Computed values

At the HISS level, Ce3Te4 [I-43d] shows a calculated band gap Eg of 0.00 eV.
At the AM05 level, CrB-type molybdenum monoboride (uniaxially strained by -1.6% along [010]) shows a calculated band gap Eg of 0.00 eV. When unstrained MoB (β, Cmcm) is measured, the band gap is 0 eV (metallic, no gap).
According to DFT-HSE06, orthorhombic ZrRuSi [Pnma, orthorhombic] (uniaxially strained by -2.4% along [001]) has a calculated band gap Eg of 0.00 eV. Experiment gives unstrained ZrRuSi (Fe2P type, P-62m) a band gap of 0 eV (a metal, no gap).
According to DFT-PBEsol, rhombohedral MnCoF6 [R-3, rhombohedral] (remark: not the ground state) has a calculated band gap Eg of 0.00 eV.
At the DFT-PBEsol level, Y3Tl [Pm-3m] (-0.75% biaxial strain in the (111) plane) shows a calculated band gap Eg of 0.00 eV.
According to OFR2, monoclinic Au2Cu4Sn3 [C2/m, monoclinic] has a calculated band gap Eg of 0.00 eV.
According to DFT-HSE06, AuSnSb [P-43m] has a calculated band gap Eg of 0.00 eV.
At the vdW-DF-cx level, rhombohedral Y2CoMnO6 [R-3, rhombohedral] shows a calculated band gap Eg of 0.00 eV.
According to HISS, rhombohedral Mg4PdAg2 [R-3m, rhombohedral] has a calculated band gap Eg of 0.00 eV.
At the M11-L level, monoclinic Mo2ReS4Se2 [Cm, monoclinic] (at p = 1 GPa) shows a calculated band gap Eg of 0.00 eV.
According to DFT-HSE06, HfZrB4 [P6/mmm] has a calculated band gap Eg of 0.00 eV.
At the GAM level, triclinic Ca2CrAs3 [P-1, triclinic] (remark: doubtful: it relaxed to a cell whose proportions differ from the given one's by over 8%) shows a calculated band gap Eg of 0.00 eV.